DFT results

Bi2Mn3InO11 (space group Pn-3); HSE06 hybrid DFT; calculated band-gap energy 0.00 eV
Ta3Cr3N (space group Fd-3m), (311) surface; r2SCAN meta-GGA; specific surface energy 3.08 J/m2
HPO3 (space group No. 4); r2SCAN+U+rVV10; shear modulus 21 GPa; Young modulus 49 GPa
Sr8NiFe6RhO24 (space group No. 123); r2SCAN meta-GGA; maximum on-site magnetic moment 3.01 μ_B; spontaneous magnetization 0.65 T; magnitude of the spin polarization at the Fermi level 24 %; ferromagnetic stabilization energy relative to the lowest competing magnetic order 26 meV per magnetic atom
TiV9O25 (space group No. 2); r2SCAN+U; volume per atom 12.5 Å³ per atom
Na2BeSiSe4 (space group No. 82); r2SCAN meta-GGA; volume per atom 23.5 Å³ per atom
SrCu9Al4 (space group No. 140); r2SCAN meta-GGA; volume per atom 14.4 Å³ per atom
(110)-oriented Ca2V3O8 surface (space group No. 12); r2SCAN meta-GGA; specific surface energy 0.72 J/m2
(01-12)-oriented A7 Sb surface; r2SCAN+rVV10; specific surface energy 0.44 J/m2
CuZnSe2 (space group R3m), (01-18) surface, slab: large; r2SCAN meta-GGA; DFT-r2SCAN adsorption energy of atomic hydrogen -0.33 eV; energy of adsorption of CO (r²SCAN meta-GGA) -0.70 eV; difference in adsorption energy (H minus CO) at the r2SCAN level 0.37 eV
HfFe (space group No. 221), elements: metals; r2SCAN meta-GGA; formation energy of the most stable exchange antisite pair 3.16 eV
Zn2Al2Te5 (space group No. 5); HSE06 hybrid DFT; calculated direct band gap 2.62 eV
NiCo7Sn11Sb2Te11 (space group No. 2); r2SCAN meta-GGA; formation enthalpy -0.13 eV per atom
Re3TcC2 (space group No. 194), rich: C; r2SCAN meta-GGA; E_surf for the lowest-energy termination of the most easily formed face in the C-rich limit 3.63 J/m2
(130)-oriented K3Co5O10 surface (space group No. 20); r2SCAN+U+rVV10 (remark: perhaps lowered by a distortion); specific surface energy 1.44 J/m2
ReO2(AsO4) (space group No. 2); HSE06 hybrid DFT; calculated band-gap energy 4.28 eV